Computed values

compound  space group  system  method  remark  result
Hf2N2O  Cm  +6.75% shear strain between [010] and [100]  GGA-PBEsol  doubtful  direction-averaged hole mass m_h (harmonic mean) 1.167 m0
trigonal GeSi3  P3m1  (0001) plane strained biaxially by +2.4%  RPBE  -  energy difference ΔE with respect to the unstrained lattice 14.69 meV per atom; mean in-plane normal stress in the tension-positive convention 4.323 GPa